Computed values

[RPA@r2SCAN] Be4TeO3 (P-43m) (remark: doubtful: the cell and its end members may not have kept one structure): formation energy referenced to the F-43m phases of BeTe and BeO = 795.4 meV per atom
[HSE06 hybrid DFT] MgGa2HfO6 (R3): cell volume per atom = 10.5 Å³/atom
[r2SCAN+D3(BJ)+SOC] Cu2NbAs2 (#164): average DOS within approximately ±0.2 eV of the Fermi level = 0.608 states/eV per atom
[HSE06 hybrid DFT] AuInSb2 (Pmm2) (remark: doubtful: it relaxed to a cell whose proportions differ from the given one's by over 8%): average DOS within approximately ±0.2 eV of the Fermi level = 0.313 states/eV per atom, mean carrier speed at the Fermi energy = 10.41 10⁵ m/s